[PBE0-D3(BJ)//ωB97X-D3(BJ)] gaseous C3F3, name: trifluoropropargyl radical: adiabatic IP = 8.17 eV
[ωB97M-V//ωB97X-D3(BJ)] gaseous InCl2(OMe2), name: dichloro(dimethyl ether)indium (remark: not checked against measurements): adiabatic IP = 6.90 eV
[ωB97M-V//ωB97X-D3(BJ)] gaseous C10H14 (SMILES C=C1C(C)=C(C)C(C)=C1C) (remark: not checked against measurements): adiabatic IP = 7.05 eV
[ωB97M-V//ωB97X-D3(BJ)] gaseous H, name: hydrogen atom (remark: not checked against measurements): adiabatic IP = 13.45 eV
[r²SCAN-D4//ωB97X-D3(BJ)] gaseous c-C4H8, name: cyclobutane: adiabatic IP = 9.35 eV
[ωB97M-V//ωB97X-D3(BJ)] gaseous TaCl4(NCMe), name: (acetonitrile)tetrachlorotantalum (remark: not checked against measurements): adiabatic IP = 6.56 eV
[ωB97M-V//ωB97X-D3(BJ)] gaseous SbO2, name: antimony dioxide (remark: not checked against measurements; a ground state's spin is unsure): adiabatic IP = 10.04 eV
[B2GP-PLYP-D3(BJ)//ωB97X-D3(BJ)] gaseous MoO2Cl(NEt2), name: chloro(diethylamido)dioxomolybdenum (remark: not checked against measurements; the ion is at best metastable): adiabatic IP = 8.81 eV
[CCSD(T)//ωB97X-D3(BJ)] gaseous CF2=CH, name: 2,2-difluorovinyl radical (remark: a ground state's spin is unsure): adiabatic IP = 10.32 eV
[ωB97M-V//ωB97X-D3(BJ)] gaseous (CH3)2CCHO (remark: not checked against measurements): adiabatic IP = 8.16 eV
[CCSD(T)//ωB97X-D3(BJ)] gaseous CoCl(NH2), name: amidochlorocobalt (remark: not checked against measurements; a ground state's spin is unsure): adiabatic IP = 9.29 eV
[ωB97M-V//ωB97X-D3(BJ)] gaseous C4H3S (SMILES [c]1ccsc1) (remark: not checked against measurements; a ground state's spin is unsure): adiabatic IP = 8.56 eV